DFT results

compound	symmetry	case	theory	remark	mean atomic volume [Å³/atom]
Ba2Pd3	R-3m	-	PBEsol	-	27.5
ordered Mg₀.₂₅Cd₀.₅Zn₀.₂₅Te	R3m	R3m configuration, 40% heteroatomic pairs	PET-OMat-S (machine-learned potential)	-	34.2
ScAuTe₂	R3̄m	-	r²SCAN+rVV10	-	26.0
Al₄GaNP₄	Imm2	under uniaxial strain of -2% in the [001] direction	PBEsol	-	18.0
Co₂NiCu₃Sn₂	Pm	under uniaxial strain of +1% in the [001] direction	SevenNet-0 (machine-learned potential)	-	13.5
NiCu₇	I4/mmm	-	HSE06	-	11.7
krypton	Fm3̄m	at 3 GPa	BEEF-vdW	-	38.0
Nb8AlCo3Mo4	Pm-3m	-	BEEF-vdW	-	16.1
MgMnCuPt	F4̄3m	-	PBEsol	not the ground state	14.2
CBrN	Pmmn	-	PET-OMat-S+D3(BJ) (machine-learned potential)	-	22.2
MgZrPdHg	F-43m	-	HSE06	-	18.9
Fe₅CoRh₂	P4/mmm	-	MACE-MPA-0 (machine-learned potential)	-	12.8
Zr3HfCN3	P4/mmm	-	MACE-MPA-0 (machine-learned potential)	-	12.2
Ti3VC2P2	P-3m1	+3.6% uniaxial strain along [0001]	PBEsol	-	12.0
W₃Se₂Te₄	P6̄m2	biaxially strained by +2% in the (0001) plane	r²SCAN+rVV10	-	25.6
Pt5Au	P4/mmm	-	HSE06	-	15.5
Zr₄CN	I4̄m2	-	MACE-MPA-0 (machine-learned potential)	-	16.7
ordered ZnTe₀.₂₅S₀.₂₅Se₀.₅	Pm	Pm configuration, 62% heteroatomic pairs	Stillinger-Weber (force field)	-	23.6
PbNa2GeO4	I222	-	MACE-MPA-0 (machine-learned potential)	-	14.6
TaW₇	C2/m	under uniaxial strain of +1.6% in the [100] direction	HSE06	-	16.1
PtAlO₄	P4̄2₁m	-	PBEsol	-	9.9
Cs2NaVClF5	I4mm	no spin	PBEsol	-	18.6
Fe₃Co	Immm	biaxially strained by +1.5% in the (010) plane	PBEsol	-	11.3
ordered HgS₀.₇₅Te₀.₂₅	Pm	-	vdW-DF3-opt2	-	28.5